[r2SCAN meta-GGA] Ca2IrCuAl [Imm2]: Fermi-level density of states = 0.43 per eV per atom
[r2SCAN meta-GGA] CoGe₂Zr₆ [P6̄2m]: Fermi-level density of states = 1.13 per eV per atom
[r2SCAN meta-GGA] MgPd₂Pt₅ [I4/mmm]: Fermi-level density of states = 0.85 per eV per atom
[r2SCAN meta-GGA] ZrNi4Cd [F-43m]: Fermi-level density of states = 0.59 per eV per atom
[r2SCAN meta-GGA] CuGa₃Hf₂ [R3̄m]: Fermi-level density of states = 0.51 per eV per atom
[r2SCAN meta-GGA] AlGaNbZn [I4̄m2]: Fermi-level density of states = 0.34 per eV per atom
[r2SCAN meta-GGA] AlIr₄Sc₂Si₃ [P4̄m2]: Fermi-level density of states = 0.64 per eV per atom
[r2SCAN meta-GGA] N₇Zr₈ [C2/m]: Fermi-level density of states = 0.30 per eV per atom
[r2SCAN meta-GGA] Fe₄Nb₅P₄ [I4/m]: Fermi-level density of states = 0.48 per eV per atom
[r2SCAN+rVV10] La₄NiSe₃ [P2/c]: Fermi-level density of states = 0.50 per eV per atom
[r2SCAN meta-GGA] Cu₂PdSc₃ [P3̄m1]: Fermi-level density of states = 0.64 per eV per atom
[r2SCAN meta-GGA] Mn2VAl [P4/mmm]: Fermi-level density of states = 0.38 per eV per atom
[r2SCAN meta-GGA] Ga₄NiRh₂Y [R3̄m]: Fermi-level density of states = 0.47 per eV per atom
[r2SCAN meta-GGA] Mn2Co2Al7 [C2/m]: Fermi-level density of states = 0.25 per eV per atom
[r2SCAN meta-GGA] Cd₂Ce [P6/mmm]: Fermi-level density of states = 0.62 per eV per atom
[r2SCAN meta-GGA] Ti3Co4Cu [R-3m]: Fermi-level density of states = 0.43 per eV per atom
[r2SCAN meta-GGA] CuLa₂Rh₃ [R3̄m]: Fermi-level density of states = 0.53 per eV per atom
[r2SCAN meta-GGA] Fe₂NbRu [F4̄3m]: Fermi-level density of states = 0.36 per eV per atom
[r2SCAN meta-GGA] La2Cu3AuAs4 [P-4m2]: Fermi-level density of states = 0.15 per eV per atom
[r2SCAN meta-GGA] In₄MgNi [Cmcm]: Fermi-level density of states = 0.34 per eV per atom
[r2SCAN+rVV10] As₂BiLa₄P [P2/m]: Fermi-level density of states = 0.041 per eV per atom
[r2SCAN meta-GGA] PdAu2Bi2 [C2/m]: Fermi-level density of states = 0.45 per eV per atom
[r2SCAN meta-GGA] Ca2CuAu3Ga4 [P-4m2]: Fermi-level density of states = 0.40 per eV per atom
[r2SCAN meta-GGA] HfAuZn [P63/mmc]: Fermi-level density of states = 0.51 per eV per atom
[r2SCAN meta-GGA] S₂SnY₃ [Immm]: Fermi-level density of states = 0.31 per eV per atom
[r2SCAN meta-GGA] In₆MgSn₅ [Cmmm]: Fermi-level density of states = 0.45 per eV per atom
[r2SCAN meta-GGA] As₂CrLa₂O₂Pd [P4̄m2]: Fermi-level density of states = 0.38 per eV per atom
[r2SCAN+rVV10] InTe2Se [P21/m]: Fermi-level density of states = 0.18 per eV per atom
[r2SCAN meta-GGA] GaZr₃ [Pm3̄m]: Fermi-level density of states = 0.64 per eV per atom
[r2SCAN meta-GGA] FeMo₂Ti₈ [C2/m]: Fermi-level density of states = 0.92 per eV per atom
[r2SCAN meta-GGA] AsHPd₂Sr [Cmcm]: Fermi-level density of states = 0.28 per eV per atom
[r2SCAN meta-GGA] MgAg4Ga2 [I4/mmm]: Fermi-level density of states = 0.24 per eV per atom